Compound & Symmetry & measured & Theory & Result \\
\hline
Ca2RhNbO6 & P2_1/c, No. 14 & - & hybrid DFT (HSE06) & calculated energy gap 2.7 eV \\
Cs2ZrCl6 & Fm-3m & density = 3.33 g/cm³ (cubic) & DFT-PBE & calculated density 3.03 g cm⁻³; decomposition energy (negative if stable) -132 meV per atom; cohesive energy of the solid 3.86 eV per atom \\